Simulation summary

Crystal	Space group	Case	Theory	Remark	Result
aqueous-phase Ge–O bond cleavage by H2O in the Ge(OH)<sub>3</sub>-OSi(OH)<sub>3</sub> model cluster for the oxide of SiGe	-	associative reaction in pure water with 3 more waters included explicitly	PBE0-D3(BJ)/SMD//B3LYP-D4	this method missed its lab check; the change with temperature is unreliable	log10 k (Eyring, per bond, k in s⁻¹, 80 °C, pure water) 4.5; log10 k (Eyring, per bond, k in s⁻¹, 160 °C, pure water) 4.0
adsorbate-free Ru(0001) against model SiOCH (methylated a-SiO<sub>2</sub>, 2.8 Si-bound CH<sub>3</sub> and 1.4 OH per square nanometre)	-	initial uptake of bis(ethylcyclopentadienyl)ruthenium after the inhibitor hexafluoroacetylacetone (enol) (100 Pa; a layer with a one-molecule gap in each cell wherever it stays), 10 Pa precursor partial pressure	transition-state theory on rev-vdW-DF2//r²SCAN+rVV10 (no better than guessing on published processes)	this method missed its lab check on sticking probabilities; first steps on ideal surfaces, not a film's selectivity; one patch of a glass that a learned potential made; the slab may have a lower form; this approach missed its lab check on selectivity; uptake on Ru(0001) may be too high; uptake on SiOCH may be too high	log10 of the Ru(0001)/SiOCH uptake rate ratio at 250 °C 17.8; log10 of the Ru(0001)/SiOCH uptake rate ratio at 350 °C 15.0
bare Ru(0001)	-	RuO4 adsorbed on a full inhibitor layer of butylphosphonic acid (bound by BuPO3H2 → PC4H10O3* + ½ H2; 5.7 per nm²), less one molecule per cell,, 1.57 nm² cell	transition-state theory on r²SCAN+rVV10	not checked against measurements; it binds more strongly between the inhibitors; the adsorbed precursor is ionized, so this holds only at about one per cell; the reference layer relaxed to a lower form; with estimated vibrations	Arrhenius activation energy of molecular desorption at 250 °C 1.42 eV; log₁₀ of the Arrhenius prefactor for desorption of the intact molecule, in s⁻¹, at 250 °C 15.4; base-10 logarithm of the rate constant for desorption of the intact molecule in s⁻¹ at 150 °C -1.5; base-10 logarithm of the rate constant for desorption of the intact molecule in s⁻¹ at 250 °C 1.8; base-10 logarithm of the rate constant for desorption of the intact molecule in s⁻¹ at 350 °C 3.9
amorphous In-Ga-Zn-O (In:Ga:Zn = 2:1:1)	-	In atom (neighbours O at 2.06, 2.08, 2.11 and 2.32 Å; H at 1.85 Å; nearest metal Ga at 3.14 Å; 1.84 Å from the defect) at an O vacancy holding one H (charge -1; as H on metal; the missing O was bonded to 4 In; nearest metals In at 1.9 Å, In at 2.4 Å, In at 2.7 Å, In at 2.9 Å and In at 3.5 Å)	r²SCAN ΔSCF	not checked against measurements; a learned potential made the glass; it may ionize in a larger cell; metals trap two of the electrons, and in HSE06 such forms are almost never as stable as charge +1; without the cell's charged background, about 0.2 eV higher per unit of positive charge	E<sub>B</sub>(In 3d) − ⟨E<sub>B</sub>(In 3d, defect-free film)⟩ 0.15 eV
wurtzite gallium(III) nitride	P6<sub>3</sub>mc	complex of Ge incorporated on the Ga sublattice and a Ga vacancy defect, charge -1, spin 1/2, about Cs symmetry, nucleus: N with 4 Ga at 1.94 to 1.97 Å, 2.97 Å from the atom with the most spin	DD-PBE0 on HSE06 geometries	-	¹⁴N isotropic hyperfine coupling constant 4.45 MHz; ¹⁴N anisotropic hyperfine constant b (A∥ = a + 2b) 2.26 MHz; ¹⁴N nuclear quadrupole coupling constant 0.13 MHz; atomic spin population (Voronoi partitioning) 0.039 electrons
Al[N(CH<sub>3</sub>)<sub>2</sub>]3F adsorbate on the Al-terminated RuAl(100) slab	-	-	rev-vdW-DF2	this method missed its lab check	E<sub>f</sub> [Al(s)/CH<sub>4</sub>(g)/NH<sub>3</sub>(g)/HF(g)/H<sub>2</sub>(g) references] -0.26 eV
Na-for-B substitution in a suspended h-BN monolayer	-	-	rev-vdW-DF2	not checked against measurements	E<sub>f</sub>(q = 0) relative to bcc Na and α-B 6.95 eV
gas-phase reaction Si(NEtMe)(OMe)3 → Si(NEtMe)(OMe)2 + OMe	-	-	r²SCAN-D4//PBE0-D3(BJ)	not checked against measurements	bond dissociation enthalpy at 298 K 473.5 kJ/mol
bare monoclinic HfO2(-111)	-	C atom (in C4H12NSi; bonded to 3 H and Si; one of 2 alike) of reacted SiMe2(NMe2)2 (split into C4H12NSi (on Hf and O) and C2H6N (on Hf)), coverage 0.76 per nm²	r²SCAN ΔSCF on r²SCAN+rVV10 geometries	its lab check passed, but had no case like this; other products may be lower	binding energy E<sub>b</sub> of the carbon 1s level with respect to the vacuum level of the surface without adsorbates (calibrated to one measured line) 289.90 eV
[Cr(OH)<sub>2</sub>(H<sub>2</sub>O)<sub>4</sub>]+ in aqueous media	-	octahedral, S = 3/2	B3LYP-D4/C-PCM with no outer waters	-	d(O–H) of the most positively charged hydrogen 0.973 Å; zero-point energy correction 328.7 kJ/mol; co-ordination number of the chromium centre 6
chlorine atom replacing aluminum at the Σ3 [1-10](111) symmetric tilt grain boundary in IrAl of CsCl type	-	Al-site substitution at the site of greatest compression, GB area per solute 0.62 nm²	DFT-r2SCAN	not checked against measurements	segregation energy relative to a substitutional site in bulk IrAl (negative = favorable segregation) -1.77 eV
RhCl(CO)2 adsorbed on Rh(111) precovered with 7.9 CO per nm²	-	1.01 nm² cell	rev-vdW-DF2	an adsorbed state may be short-lived	q<sub>Bader</sub>(ads) -0.03 e; Δφ on adsorption -0.48 eV; highest harmonic vibrational frequency of the adsorbate 2061 cm^-1
*CH<sub>3</sub>OH → *CH<sub>3</sub>O + *H on CH<sub>2</sub>CHCH<sub>2</sub>*-precovered Mo(110), 2.7 CH<sub>2</sub>CHCH<sub>2</sub>* nm⁻²	-	1.12 nm² surface supercell	harmonic transition-state theory on r²SCAN+rVV10//rev-vdW-DF2	the same calculation in rev-vdW-DF2 missed its lab check on clean surfaces' barriers; any barrier to entering the layer is left out	base-10 logarithm of the reaction probability per incident gas molecule at 300 °C, if not blocked by the layer 0.0
rhombohedral barium titanium oxide	-	interstitial As atom	DFT-HSE06	a lower state may be missing; the host's gap is unsure; this method missed its lab check	(3+/+) CTL above the VBM 3.24 eV; (3+/+) CTL below the CBM 1.05 eV; (+/-) CTL above the VBM 3.37 eV; (+/-) CTL below the CBM 0.91 eV
H<sub>3</sub>O⁺-mediated In–As bond hydrolysis in InCl<sub>2</sub>(H<sub>2</sub>O)–AsH<sub>2</sub> (InAs cluster model) in aqueous solution	-	hydrolytic pathway, 1 M etchant, 3 added explicit waters	r²SCAN-D4/SMD//B3LYP-D4	this method missed its lab check; the vibrations don't confirm a saddle; includes the metal's uptake of water; the metal may hold too few waters	free energy of the second transition state (In–As bond breaking) relative to the isolated reactants at 25 °C 41.2 kJ/mol
(010)-oriented NiSi (Pnma axes, b shortest) with 14.2 hydrogen atoms per square nanometer adsorbed on its previously bare surface	-	reaction H(g) → H(surface), surface unit cell of 1.13 nm²	rev-vdW-DF2//r²SCAN+rVV10	not checked against measurements; a rebuilt layer, which a real surface needn't reach; the starting surface has a lower form	integral reaction energy at this coverage, averaged from zero coverage -2.70 eV